{"compound": "Lu2HfN3", "space_group": "P-3m1", "method": "r²SCAN", "net magnetic moment μ [μB/atom]": 0.0}
{"compound": "MgV2O5", "space_group": "Cmcm", "method": "r2SCAN+U", "net magnetic moment μ [μB/atom]": 0.0}
{"compound": "NaPb12MoS14", "space_group": "R-3", "method": "r2SCAN+rVV10", "remark": "the magnetic order is undecided", "net magnetic moment μ [μB/atom]": 0.1}
{"compound": "CsBe11Hf12VTe12", "space_group": "Cm", "method": "r2SCAN+rVV10", "net magnetic moment μ [μB/atom]": 0.0}
{"compound": "Sb8Te3", "space_group": "R-3m", "method": "r2SCAN+D4", "net magnetic moment μ [μB/atom]": 0.0}
{"compound": "Li2Ta2Mo3Si2N10", "space_group": "R3m", "method": "PBEsol", "net magnetic moment μ [μB/atom]": 0.0}
{"compound": "Nb5Se2S2", "space_group": "P42/n", "method": "r²SCAN", "net magnetic moment μ [μB/atom]": 0.0}
{"compound": "AgRe8Te8Se8Cl31", "space_group": "P1", "method": "HSE06+D3", "net magnetic moment μ [μB/atom]": 0.0}
{"compound": "Zr5OsTe3", "space_group": "Pnma", "method": "r²SCAN", "remark": "the magnetic order is undecided", "net magnetic moment μ [μB/atom]": 0.0}
{"compound": "thallic chloride", "space_group": "R-3c", "method": "r2SCAN+rVV10", "net magnetic moment μ [μB/atom]": 0.0}
{"compound": "KAg2Se2", "space_group": "I4/mmm", "method": "r²SCAN", "net magnetic moment μ [μB/atom]": 0.0}
{"compound": "bismuth thioiodide", "space_group": "P-3m1", "method": "rev-vdW-DF2", "net magnetic moment μ [μB/atom]": 0.0}